Crystal & Symmetry & System & Functional & Hole mass (harmonic mean over directions) [m_e] \\
\hline
SnPbBiSbO$_{4}$Cl$_{2}$ & No. 38 & 1/1 superlattice & DFT-PBEsol & 1.903 \\
GeSeS & No. 7 & 1/1 superlattice & DFT (LDA) & 0.553 \\